Task: estimate the r2SCAN meta-GGA result for a (1 1 0)-oriented surface of half-Heusler HfNiSn (thickness t = 6.5 Å).
Answer: WF 4.37 eV